We ran harmonic transition-state theory on r2SCAN+rVV10//rev-vdW-DF2 on SiCl2* dissociation into SiCl* and Cl* on Si-terminated C54 TiSi2(111) with 17.6 Si adatoms per nm² (slab area 1.36 × 10⁻¹⁴ cm² per cell) (remark: the same calculation in rev-vdW-DF2 missed its lab check on clean surfaces' barriers; the surface itself rearranges; the layer rearranges into a lower form than its reference; an adsorbed state may be short-lived; the layer has a lower arrangement that the search missed; the search may have missed a lower arrangement of the layer) and found that its log10 of the backward rate constant in site⁻¹ s⁻¹ at 300 °C and unit coverages is 6.2.

We ran hybrid DFT (HSE06) on ytterbium-doped Hf0.5Zr0.5O2 in the polar Pca2_1 phase, Yb on 6.25% of cation sites with compensating V_O on 1.56% of O sites (0 GPa, Hf15Zr15Yb2O63 quasirandom supercell, single configuration, single domain, 1-axis on the long axis, 3-axis on the polarization vector as defined from cubic fluorite) (remark: not checked against measurements) and found that its piezoelectric strain constant d33 is -1.4 pm/V, its piezoelectric strain constant d31 is -3.2 pm/V, its piezoelectric strain constant d32 is -2.1 pm/V, its piezoelectric strain constant d15 is -3.2 pm/V, its piezoelectric strain constant d24 is 6.5 pm/V and its clamped-film piezoelectric coefficient d33,f along c is -2.92 pm/V.

When HfCl4 adsorbed on a full inhibitor layer of pivalic acid (bound by tBuCOOH → C5H9O2* + ½ H2; 3.8 per nm²) on clean Ru(0001) (1.57 nm² of surface per supercell) is calculated with transition-state theory on rev-vdW-DF2//r2SCAN+rVV10 (remark: not checked against measurements; with estimated vibrations), the base-10 logarithm of the rate constant for desorption of the intact molecule in s⁻¹ at 150 °C is 12.6.

When the reaction Si-H* + TaCl5 → Si-TaCl4* + HCl (ligand exchange on a hydrogen-ended surface) on Si(100)-(2×1), with one H on each dimer atom (1.18 nm² cell) is calculated with RPBE//r2SCAN+rVV10 (remark: not checked against measurements), the reactant adsorption energy (negative if bound) is 0.40 eV, the E_rxn (non-interacting reactants to non-interacting products) is 1.36 eV, the reaction energy ΔE from non-interacting reactants to adsorbed products, desorption not included is 1.76 eV and the ΔE for desorption of the volatile product is -0.40 eV.

When initially unpassivated molybdenum (110) surface with hydrogen adsorbed to an areal density of 3.6 atoms/nm² (periodic surface cell, 0.84 nm² in area) is calculated with r2SCAN+rVV10 (remark: this method missed its lab check on level shifts), the WF is 4.65 eV and the work function change relative to the unmodified surface is -0.01 eV.

When B-substituted m-phase ZrO2 (P21/c) with a B cation fraction of 6.25% and a compensating O-vacancy fraction of 1.56% (unstressed, disorder represented by a single Zr30B2O63 quasirandom cell) is calculated with DFT (LDA) (remark: not checked against measurements), the energy relative to the polar o-phase (Pca2_1) is -50.0 meV per formula unit.

We ran r2SCAN+rVV10 on a top Hf atom (originally bonded to 6 F) carrying 4 NMe2 (the surface has 4 F fewer) on HfF4(100) (periodic surface cell, 1.52 nm² in area) and found that its Bader net atomic charge (NAC) of Hf is 2.53 e, its overall QTAIM (Bader) charge of the ligands is -2.09 e, its displacement of the Hf atom toward the vacuum is 1.77 Å, its shortest Hf-surface bond distance, d_min is 2.22 Å and its number of surface atoms still bonded to the Hf atom is 2.

We ran DFT (r2SCAN) on an O atom (bonded to 1 In, 1 Ga and 1 Zn; to 1 In, 1 Ga and 2 Zn without the defect; 3.81 Å from the defect) at interstitial H (charge -1; as a hydroxyl; nearest metals Zn at 2.3 Å, Ga at 2.4 Å, Zn at 2.6 Å, Ga at 2.7 Å and Zn at 2.7 Å) in amorphous InGaZnO4 (remark: such values missed their lab check; a learned potential made the glass; the structure isn't a minimum in HSE06; it may ionize in a larger cell; metals trap two of the electrons, and in HSE06 such forms are almost never as stable as charge +1; includes a lasting rearrangement of the glass) and found that its ¹⁷O C_Q is 3.36 MHz and its asymmetry parameter η of the electric field gradient tensor is 0.73.

When the ligand transfer O* + Hhfac → O-H* + hfac*, which hands hfac to a top Si atom (originally bonded to 4 O) on amorphous SiO2 bearing 1.4 free OH groups per nm² (periodic surface cell, 1.45 nm² in area) is calculated with r2SCAN+rVV10 (remark: not checked against measurements; one patch of a glass that a learned potential made; other bonds change too; the site is in a strained three-membered ring; the surface is metastable, as it has a lower form), the E(product) − E(separated reactants) is -1.45 eV.

We ran DFT (r2SCAN) on tetragonal (P42/nmc) ZrO2 doped with 6.25 at.% Si (cation basis) (Zr30Si2O64 SQS supercell, one configuration, matched to the polar phase's (001) plane at +2% biaxial strain, own lowest-energy orientation) (remark: not checked against measurements; the tetragonal cell is distorted, and is tetragonal only on average) and found that its shortest pseudocubic lattice parameter is 5.038 Å, its length of the middle pseudocubic axis is 5.161 Å and its longest pseudocubic lattice constant is 5.435 Å.

We ran rev-vdW-DF2 on the reaction CH3CH2CH3* → CH3CH2CH2* + H* on Si-terminated hexagonal MoSi2(10-11) and found that its C-H bond length in the transition state (breaking bond) is 1.67 Å, its abs(ν_imag) at the TS, rigid slab is 593 1/cm, its total net Bader charge of the adsorbed species in the TS geometry is -0.46 e and its ΔZPE‡ (forward) is -0.15 eV.

When Ti2PbC (space group P6_3/mmc) (structure optimized with r2SCAN) is calculated with DFT (r2SCAN), the average Fermi velocity is 5.18 ×10⁵ m/s.

We ran DFT (PBEsol) on TiO2 in the brookite structure with substitution of 1 Si for Ti per 16 f.u. (fully optimized at 0 GPa) (remark: the same calculation in r2SCAN+rVV10 missed its lab check; these methods wrongly put other TiO2 phases below rutile; the brookite cell's phonons weren't tested) and found that its ΔE vs. rutile is -34.5 meV per formula unit.

When an In atom (bonded to 6 O; 3.50 Å from the defect) at interstitial H (charge -1; as a hydroxyl; nearest metals Zn at 2.3 Å, Zn at 2.6 Å, Zn at 2.6 Å, In at 2.7 Å and Ga at 3.0 Å) in amorphous In-Ga-Zn oxide (In:Ga:Zn = 5:1:3) is calculated with DFT (r2SCAN) (remark: such values missed their lab check, which had only other elements; a learned potential made the glass; it may ionize in a larger cell; metals trap two of the electrons, and in HSE06 such forms are almost never as stable as charge +1), the ¹¹⁵In C_Q is -141 MHz and the asymmetry parameter η of the electric field gradient tensor is 0.75.

When the etch step *AuCl2 + *Cl → AuCl3(g) (the Au is an adatom, and takes Cl from the terrace) on Au(111) with 3.4 Cl per nm² on its terrace (1.16 nm² cell) is calculated with transition-state theory on r2SCAN+rVV10 (remark: not checked against measurements; the products lie above the transition state; the saddle may be that of another motion), the lg k from the beginning of the path, k in s⁻¹, at 25 °C is -6.6, the lg k from the beginning of the path, k in s⁻¹, at 250 °C is 1.4 and the lg k from the beginning of the path, k in s⁻¹, at 600 °C is 5.6.

We ran rev-vdW-DF2 on Al(CH3)F adsorbed on CoAl(110) exposing both Al and Co atoms and found that its net Bader charge of the adsorbate is 0.25 e, its ΔΦ upon adsorption (1 adsorbate per 0.91 nm²) is -0.03 eV and its upper end of the adsorbate's harmonic vibrational spectrum is 3014 1/cm.

When layered hexagonal phase of AlN containing magnesium at 8.33% and silicon at 8.33% of the cation sites, constrained to stay flat (unstressed, disorder represented by a single Al40Mg4Si4N48 quasirandom cell) is calculated with HSE06 on r2SCAN+rVV10 geometries (remark: this method missed its lab check), the calculated band gap (counting any defect levels) is 4.46 eV.

We ran hybrid DFT (HSE06) on gadolinium-doped tetragonal HfO2 (space group P42/nmc) with Gd on 12.5% of its cation sites and compensating vacancies on 3.12% of its O sites (unstressed, disorder represented by a single Hf28Gd4O62 quasirandom cell) (remark: not checked against measurements; the tetragonal cell is distorted, and is tetragonal only on average) and found that its shortest pseudocubic lattice parameter is 5.132 Å, its length of the middle pseudocubic axis is 5.133 Å and its longest pseudocubic lattice constant is 5.151 Å.

When a freestanding (001)-oriented tetragonal HfO2 (P42/nmc) thin film with a thickness of 6 cation layers (indices based on a 3.6 × 3.6 × 5.2 Å unit cell, +1.5% in-plane biaxial strain, no adsorbates) is calculated with HSE06 on r2SCAN+rVV10 geometries (remark: not checked against measurements), the energy of the equally strained parent crystal relative to the unstrained bulk monoclinic (P21/c) phase is 183.4 meV per cation.

When the gas-phase ion-pair formation e⁻ + SnH2(NMe2)2 → SnH2(NMe2)⁺ + NMe2⁻ + e⁻ is calculated with r2SCAN-D4//ωB97X-D3(BJ) (remark: not checked against measurements), the reaction threshold energy from thermochemistry at 0 K is 8.45 eV.

When an extra Cl atom in amorphous Ti42Si8N50 (in one cell, at the highest saddle of the easiest endless path, with nearby atoms Ti 2.24, Ti 2.37, Si 2.44, Ti 2.47, N 2.57 Å away, without zero-point energy) is calculated with DFT (r2SCAN) (remark: not checked against measurements; for H in metallic glasses such barriers are mostly above the measured ones; a learned potential made the glass), the permeation activation energy (per atom, referenced to gas-phase Cl2) is 2.20 eV.

When gaseous CdH2 (name: cadmium dihydride) is calculated with CCSD(T)//ωB97X-D3(BJ) (remark: not checked against measurements), the ionization energy without geometry relaxation is 10.41 eV and the first adiabatic ionization energy is 10.18 eV.

We ran DFT (r2SCAN) on an extra In atom in amorphous SiOₓ with x = 1.5 (mean over cells' lowest sites) (remark: not checked against measurements; the glass is a bond-switching model; charge or spin leaves the guest in some cells; a charge between them is left out, as it didn't stay on the guest; inside a band) and found that its (3+/+) level relative to the valence band maximum is -0.83 eV.

We ran r2SCAN+rVV10 on Ce-alloyed polar Pca2₁ Hf0.5Zr0.5O2 with Ce on 6.25% of cation sites (Hf15Zr15Ce2O64 SQS supercell, one configuration, matched to the polar phase's (001) plane at +2% biaxial strain, own lowest-energy orientation) and found that its Ce effective coordination number is 6.6, its average bond length l_av of Ce is 2.276 Å, its Hf effective coordination number is 6.6, its average bond length l_av of Hf is 2.142 Å, its Zr effective coordination number is 6.6 and its average bond length l_av of Zr is 2.155 Å.

When solid Zr(C13H19)(C7H7) (C13H19 has SMILES C=C(C)[CH-]C1=CCC2CC1C2(C)C, C7H7 has SMILES C1=CC=C[CH-]C=C1) (molecular crystal, space group P212121, 4 formula units per primitive cell) is calculated with r2SCAN-D4//rev-vdW-DF2 (remark: the same calculation in rev-vdW-DF2 missed its lab check on differences between like compounds), the electronic sublimation energy (no vibrational corrections) is 111.3 kJ mol⁻¹, the enthalpy of sublimation at 298 K, estimated as the static sublimation energy minus 2RT is 106.4 kJ mol⁻¹ and the static sublimation energy (D4 dispersion term only) is 74.2 kJ mol⁻¹.

When the reaction RuO4 → RuO3* + O* at a full inhibitor layer of 1,2,4-triazole (bound by triazole → C2H2N3* + ½ H2; 5.6 per nm²), less one molecule per cell, on clean TiN (100) facet (1.78 nm² of surface per supercell) is calculated with optB88-vdW//r2SCAN+rVV10 (remark: not checked against measurements; from a constrained structure, not a true saddle), the ΔE_TS (vs. separated reactants) is -4.22 eV, the activation energy from the adsorbed state is 0.60 eV and the shift of the transition-state energy by the inhibitor, inhibited less uninhibited surface, each at its best site is 1.84 eV.

When the reactant complex of the gas-phase reaction HfI4 + B(OH)(OSiH3)2 → Hf(OB(OSiH3)2)I3 + HI (singlet; second reactant: a molecular model of boron's hydroxyl; surface modeled: silica) is calculated with PW6B95-D3(BJ)//ωB97X-D3(BJ) (remark: not checked against measurements), the H_rel (298 K, separated reactants as zero) is -62.1 kJ mol⁻¹.

When an antiparallel-stacked HfSe2 bilayer (interlayer sliding, AbC AcB → AbC BaC) (out-of-plane pressure of 8 GPa, stacking labeled bottom to top, anions in uppercase) is calculated with DFT (LDA) (remark: not checked against measurements), the shear domain wall energy γ_DW from the Frenkel-Kontorova model is 1.360 eV/nm, the line energy of a tensile domain wall in the Frenkel-Kontorova model is 2.132 eV/nm and the FK-model width of a tensile domain boundary is 3.30 nm.

When O_i in a-Ga-Zn-O (Ga:Zn = 2:1) (charge -1, with O bonded to Ga at 1.94 Å, Zn at 2.03 Å, Ga at 2.06 Å, Zn at 2.12 Å) is calculated with DFT (r2SCAN) (remark: a learned potential made the glass), the Bader charge q_Bader of that O is -1.17 e.

When Ga-on-Hf substitutional defect near the amorphous HfO2/amorphous InGaZn4O7 heterointerface (layer: amorphous HfO2, distance from interface 1: 3.8 Å, bonded atoms: 7 O) is calculated with HISS (remark: one site in one model; includes a wider rearrangement of the stack; its depth differs with its charge; the same calculation in HSE06 missed its lab check), the thermodynamic charge-state transition energy (+1/-1) measured from the valence band top of amorphous InGaZn4O7 is 2.15 eV.

We ran ωB97M-V//ωB97X-D3(BJ) on the gas-phase dissociative electron attachment e⁻ + GaCl(NMe3) → Ga(NMe3) + Cl⁻ (remark: not checked against measurements) and found that its reaction threshold energy from thermochemistry at 0 K is 1.29 eV.

We ran hybrid DFT (HSE06) on P-Ti3AlC (structure optimized with r2SCAN) (remark: the lattice has imaginary phonons at 295 K in one or more functionals) and found that its areal ballistic conductance for transport normal to the (001) plane is 0.472 ×10¹⁵ S/m², its areal ballistic conductance for transport normal to the (110) plane is 0.434 ×10¹⁵ S/m² and its areal ballistic conductance for transport normal to the (111) plane is 0.434 ×10¹⁵ S/m².